Calculated properties

Within r2SCAN+rVV10, a slab model of the monoclinic Hf0.5Zr0.5O2 (-111) surface (P21/c, free-standing, 6 cation layers) (Hf and Zr in alternate planes, with 2 H2O taken up on each face, doped with 1 Ti for Hf per 44 Å² cell, dopants in the second cation layer at the face with the higher vacuum level before doping) (remark: not checked against measurements) is found to have an avg. effective CN of Ti of 6.0, an average bond length d_avg at the Ti site of 2.019 Å, a mean Ti Bader charge of 2.35 e and a change in bond vectors far from the dopant atoms (mean) of 0.01 Å.